DFT results

Within r²SCAN+rVV10//rev-vdW-DF2, the reaction HCHO* → CH2* + O* on Ru(0001) precovered with 1.3 dmpd per nm² (1.59 nm² cell, dmpd: 2,4-dimethylpentadienyl) (remark: the same calculation in rev-vdW-DF2 missed its lab check on clean surfaces' barriers) is found to have a transition-state energy relative to the adsorbed reactant of 1.13 eV and an activation energy of the reverse reaction from the separately adsorbed products of 2.29 eV.
H elimination from adsorbed Ir(hfac)(CO)₂, Ir(hfac)(CO)₂* → Ir(CF₃C(O)CC(CF₃)O)(CO)₂* + H*, on Ir(111) at an B precoverage of 23.0 nm⁻² (1.61 nm² cell, hfac: hexafluoroacetylacetonate) was studied in rev-vdW-DF2 (remark: this method missed its lab check on clean surfaces' barriers; the surface itself rearranges; the layer rearranges into a higher form than its reference, and a lower one may exist; the layer has a lower arrangement that the search missed; the search may have missed a lower arrangement of the layer), where its transition-state energy relative to the adsorbed reactant equals 2.02 eV.
Within rev-vdW-DF2, the reaction HCOOH* → COOH* + H* on Mo(110) precovered with 1.1 PhMe per nm² (1.75 nm² cell) (remark: this method missed its lab check on clean surfaces' barriers; the barrier may be too high, as the path starts above the reactants' lowest state) is found to have a transition-state energy relative to the adsorbed reactant of 0.36 eV and an activation energy of the reverse reaction from the separately adsorbed products of 0.85 eV.